compound & symmetry & functional & result \\
\hline
monoclinic Zr₃ScN & P2₁/c, no. 14 & r2SCAN & Sc 3d PDOS at E_F (states/eV/Sc atom) 0.95; Zr 4d PDOS at E_F (states/eV/Zr atom) 0.92; N 2p PDOS at E_F (states/eV/N atom) 0.11 \\
tetragonal Pt₂La₂Sr & P4/mbm, no. 127 & r2SCAN & Sr 4d PDOS at E_F (states/eV/Sr atom) 0.75; La 5d PDOS at E_F (states/eV/La atom) 0.98; La 4f PDOS at E_F (states/eV/La atom) 0.13; Pt 5d PDOS at E_F (states/eV/Pt atom) 0.13 \\